Computed values

| Compound | Space group | Case | Method | Remark | Result | experiment |
|---|---|---|---|---|---|---|
| Ta4MoVC6 | C2/m | - | r2SCAN+rVV10 | - | density of states within about 0.4 eV of the Fermi level 0.414 states/eV per atom | - |
| CaZnSi | No. 194 | tin at the silicon position (SnSi), 12.5% Sn-doped | MS0 | - | density of states within about 0.4 eV of the Fermi level 0.253 states/eV per atom | - |
| La3Sc2Ge3 | P63/mcm | - | DFT-r2SCAN | - | density of states within about 0.4 eV of the Fermi level 0.988 states/eV per atom | - |
| NpS | No. 225 | - | r2SCAN+SOC | - | density of states within about 0.4 eV of the Fermi level 1.362 states/eV per atom; largest spin moment on one atom 3.369 μB; largest orbital moment on one atom, in size 1.537 μB | ordered moment 0.9 μB (NaCl type, for Np) |
| Ta4Mo5 | No. 69 | - | SCAN+rVV10 | - | density of states within about 0.4 eV of the Fermi level 0.589 states/eV per atom | - |
| Ti4C3Ge MAX phase | - | indium at the germanium position (InGe), 25% In-doped | MS1 | - | density of states within about 0.4 eV of the Fermi level 0.268 states/eV per atom | - |
| MgZnGaAl2 | No. 107 | indium at the magnesium position (InMg), substitution level 1/5 | DFT-r2SCAN | - | density of states within about 0.4 eV of the Fermi level 0.208 states/eV per atom | - |
| ordered Hf4.5Ti0.5In | No. 123 | tantalum at the hafnium position (TaHf) (site 2 of 4), substitution level 1/18 | DFT-PBEsol | - | density of states within about 0.4 eV of the Fermi level 1.065 states/eV per atom | - |
| ordered RuCl2.5I0.5 | No. 38 | neutral chlorine-site vacancy (VCl) (site 1 of 3), supercell of 32 atoms | BEEF-vdW | - | density of states within about 0.4 eV of the Fermi level 0.775 states/eV per atom | - |
| HfTi2VSe8 | No. 10 | - | HSE06+D3(BJ) | - | density of states within about 0.4 eV of the Fermi level 0.213 states/eV per atom; spin polarisation near the Fermi level 38.93 %; largest spin moment on one atom 1.719 μB | - |
| ordered Ba0.5Ca0.5IrN | No. 115 | neutral nitrogen self-interstitial (N_i), supercell of 24 atoms | DFT-PBEsol | doubtful | density of states within about 0.4 eV of the Fermi level 0.329 states/eV per atom | - |
| Fe6GaSi | No. 123 | osmium at the iron position (OsFe) (site 2 of 3), 16.7% Os-doped | DFT (LDA) | - | density of states within about 0.4 eV of the Fermi level 1.230 states/eV per atom; spin polarisation near the Fermi level 13.42 %; net spin moment of the cell 7.015 μB; largest spin moment on one atom 2.382 μB | - |
| UCrC2 | No. 62 | boron at the carbon position (BC) (6-fold site), substitution level 1/16 | SOGGA | - | density of states within about 0.4 eV of the Fermi level 1.014 states/eV per atom | - |
| Sc3AsS2 | No. 164 | silicon at the arsenic position (SiAs), substitution level 1/4 | PBEsol+SOC | - | density of states within about 0.4 eV of the Fermi level 0.397 states/eV per atom | - |
| MnAl3 | I4/mmm | Pb substituting for Al (site 1 of 2), 1 in 27 | DFT-r2SCAN | doubtful: the average over energy may be far from the value at the Fermi level itself, and can even change the other way | density of states within about 0.4 eV of the Fermi level 0.350 states/eV per atom; spin polarisation near the Fermi level 20.78 % | - |
| SrMg5Zn2 | No. 71 | silver at the magnesium position (AgMg) (10-fold site), substitution level 1/15 | DFT-HSE06 | - | density of states within about 0.4 eV of the Fermi level 0.418 states/eV per atom | - |
| Ca2MgCu4 | No. 140 | cadmium at the magnesium position (CdMg), substitution level 1/4 | DFT (LDA) | - | density of states within about 0.4 eV of the Fermi level 0.472 states/eV per atom | - |
| Pd14InSb | No. 123 | neutral palladium-site vacancy (VPd) (site 4 of 5), supercell of 32 atoms | BEEF-vdW | - | density of states within about 0.4 eV of the Fermi level 1.128 states/eV per atom | - |
| Ba2YZrO6 | No. 12 | chlorine at the oxygen position (ClO) (5-fold site), substitution level 1/18 | DFT-PBEsol | - | density of states within about 0.4 eV of the Fermi level 0.769 states/eV per atom | - |
| TiTaMoRu | No. 216 | neutral tantalum on the titanium site (TaTi), supercell of 32 atoms | PBEsol+SOC | - | density of states within about 0.4 eV of the Fermi level 0.621 states/eV per atom | - |
| TiMoSe3Te | No. 156 | arsenic at the selenium position (AsSe) (site 2 of 3), substitution level 1/12 | r2SCAN+rVV10 | - | density of states within about 0.4 eV of the Fermi level 0.450 states/eV per atom | - |
| fcc Fe | - | substitutional aluminum atom (AlFe), substitution level 1/27 | DFT-PBEsol | doubtful | density of states within about 0.4 eV of the Fermi level 1.373 states/eV per atom; spin polarisation near the Fermi level 0.46 %; net spin moment of the cell 9.243 μB; largest spin moment on one atom 1.308 μB | - |
| TaMo2C2 | No. 12 | - | r2SCAN+SOC | - | density of states within about 0.4 eV of the Fermi level 0.478 states/eV per atom | - |
| TiPd2Au4 | No. 12 | tungsten at the titanium position (WTi), substitution level 1/4 | optB88-vdW | - | density of states within about 0.4 eV of the Fermi level 0.468 states/eV per atom | - |
| W3GaAl3Ge2 | No. 5 | indium at the aluminum position (InAl) (next to 3 Ga, 2 Ge and 5 W), substitution level 1/9 | r2SCAN+SOC | - | density of states within about 0.4 eV of the Fermi level 0.319 states/eV per atom | - |
| Ca3La2 | R-3m | neutral La-on-Ca antisite (next to 12 Ca), 35-atom cell | HSE12s | - | density of states within about 0.4 eV of the Fermi level 1.107 states/eV per atom | - |
| ScTi3 | No. 194 | neutral scandium-site vacancy (VSc), supercell of 24 atoms | DFT-HSE06 | - | density of states within about 0.4 eV of the Fermi level 0.816 states/eV per atom | - |
| SrCu2O3 | No. 59 | barium at the strontium position (BaSr), substitution level 1/8 | optPBE-vdW | - | density of states within about 0.4 eV of the Fermi level 0.303 states/eV per atom | - |
| RuI3 | P63/mcm | Fe substituting for Ru, 1 in 6 | rVV10 | - | density of states within about 0.4 eV of the Fermi level 0.940 states/eV per atom; spin polarisation near the Fermi level 1.33 %; net spin moment of the cell 2.243 μB; largest spin moment on one atom 3.233 μB | - |
| TaIr3Al2 | No. 123 | - | DFT-r2SCAN | - | density of states within about 0.4 eV of the Fermi level 0.286 states/eV per atom | - |
| TiCoPtAl | I-4m2 | - | HISS | doubtful: the average over energy may be far from the value at the Fermi level itself, and can even change the other way | density of states within about 0.4 eV of the Fermi level 0.095 states/eV per atom | - |
| MgCuPI | Pmm2 | - | DFT-PBEsol | - | density of states within about 0.4 eV of the Fermi level 0.466 states/eV per atom | - |